First-principles data

At the DFT (LDA) level, a (11-20) slab of ordered AlP0.8As0.2 (space group R3m, rhombohedral) (3.9 Å thick film) shows an ionisation energy of 6.12 eV.

As measured, InSb (F-43m) has an ionisation energy of 4.9 eV. At the DFT-PBEsol level, a (11-20) slab of wurtzite InSb (9.4 Å thick film) shows an ionisation energy of 4.71 eV.

At the PBE+D3(BJ) level, a (11-20) slab of ordered InP0.5Sb0.5 (space group R3m, rhombohedral) (4.4 Å thick film) shows an ionisation energy of 5.06 eV.

According to r2SCAN+D3(BJ), a sheet of CdCl2-type CdBr2 (space group R-3m) (2 layers) has an ionisation energy of 7.58 eV.

At the DFT-PBEsol level, the (001) surface of rock-salt NaF (space group Fm-3m) (6.9 Å film) shows an ionisation energy of 6.80 eV.

At the HSE06@PBE level, a (010) slab of ordered Sn0.5Si0.5O2 (space group P21/c, monoclinic) (9.1 Å thick film) shows an ionisation energy of 9.19 eV.

At the DFT-PBEsol level, a (0001) slab of alpha-quartz GeO2 (space group P3221, trigonal) (9.5 Å thick film) shows an ionisation energy of 8.24 eV.

At the DFT-PBEsol level, a (100) slab of orthorhombic MgGeN2 (space group Pna21, orthorhombic) (13.7 Å thick film) shows an ionisation energy of 4.90 eV.